Zr4TiIn3 (100) (I4/mmm, no. 139), film thickness 6.5 Å; r2SCAN meta-GGA; ⟨dNN⟩ 3.014 Å; z_max − z_min of the slab's atomic positions 4.568 Å; shortest interatomic distance 2.931 Å